[r2SCAN on HSE06 geometries] HfO2 in Pca2_1, no. 29, (F_{O} + Y_{Hf}) complex, charge -1, spin 1/2, on the O site with 3 Hf at a mean 2.10 Å, about C1 symmetry, nucleus: Hf with 6 O at 2.07 to 2.40 Å and 1 F at 2.16 Å, with the most spin (remark: hardly checked against measurements for such a metal; this charge is never the stable one; the electron may be partly the host's own; the orbital term is left out, and may be large; the isotropic part lacks core polarization): isotropic ¹⁷⁷Hf hyperfine coupling a = -4.01 MHz, axial ¹⁷⁷Hf hyperfine coupling b (A∥ = a + 2b) = 5.63 MHz